DFT results

Task: estimate the optB86b-vdW result for Ag substituting for Mg (Ag_Mg) (site 2 of 3) in Cu4 Mg5 Rh1 (P4/mmm) (1 out of 20).
Answer: DOS within ~0.4 eV of E_F 0.313 states/eV per atom

Task: estimate the r²SCAN+D3(BJ) result for Nb2 S1 Se1 Si1 (P3m1).
Answer: DOS within ~0.4 eV of E_F 0.398 states/eV per atom

Q: What does HSE06 give for Co2 Fe3 Ge3 Ni1 (Amm2)?
A: The DOS within ~0.4 eV of E_F is 0.260 states/eV per atom, the spin polarization near E_F is -14.25 % and the max. atomic spin moment m_s is 3.081 Bohr magnetons.

Task: estimate the PBEsol result for Pb substituting for Sn (Pb_Sn) (next to 6 Sn) in Ba3 Bi1 Sn8 (P3m1) (dopant: Pb, 12.5%).
Answer: DOS within ~0.4 eV of E_F 0.519 states/eV per atom

Task: estimate the r²SCAN+SOC result for a neutral vacancy on the Ba sublattice (V_Ba) (next to 6 Au and 6 P) in Au2 Ba3 P4 Zn2 (P-3m1) (simulation box of 33 atoms).
Answer: DOS within ~0.4 eV of E_F 0.129 states/eV per atom

Task: estimate the PBEsol result for Hf1 N6 Nb1 Ti4 (Pm).
Answer: DOS within ~0.4 eV of E_F 0.395 states/eV per atom

Task: estimate the PBEsol result for Co3 Zn1 (P4/mmm).
Answer: DOS within ~0.4 eV of E_F 1.044 states/eV per atom, spin polarization near E_F -57.47 % and max. atomic spin moment m_s 1.678 Bohr magnetons

Q: What does HSE06 give for Ca2Pt3Cu (R-3m)?
A: The DOS within ~0.4 eV of E_F is 0.390 states/eV per atom.